Simulation summary

| compound | space group | case | method | result |
|---|---|---|---|---|
| IrLa$_{4}$Sn$_{8}$ | Pmm2, No. 25 | 193Ir Mössbauer resonance | r²SCAN | Ir Mössbauer ΔE$_{Q}$ 0.41 mm/s; Ir-site V$_{zz}$ 2.44 ×10²¹ V/m²; quadrupole asymmetry parameter for iridium 0.80 |
| AuGe$_{2}$Zr | P4/nmm, No. 129 | 197Au Mössbauer resonance | r²SCAN | Au Mössbauer ΔE$_{Q}$ 0.67 mm/s; Au-site V$_{zz}$ 6.36 ×10²¹ V/m²; quadrupole asymmetry parameter for gold 0.00 |